First-principles data

bixbyite In2O3 (Ia-3, cubic), Hf at the In position neighboring Zn at the In position, charge +1, spin 1/2, on the In site with 6 O at a mean 2.19 Å and the In site with 6 O at a mean 2.19 Å, about C1 symmetry, nucleus: In with 6 O at 2.12 to 2.43 Å, 2.43 Å from the atom with the most spin by PBEsol on HSE06 geometries (remark: a lower, rearranged state exists) → quadrupolar coupling constant CQ of ¹¹⁵In -103 MHz, ∫(ρ↑ − ρ↓) dV over the atom's Voronoi cell -0.001 electrons